DFT results

Compound & Space group & Theory & Band gap pressure coefficient [meV/GPa] & Theoretical band gap volume deformation potential [eV] & Theoretical volume deformation potential of the minimum direct band gap [eV] & d ln μ/d ln V of the magnetic moment μ & B [GPa] \\
\hline
monoclinic C18H12N2NiS2 & P21/c, no. 14 & r2SCAN+rVV10 & -97.6 & 1.68 & 1.43 & -0.06 & 17.2 \\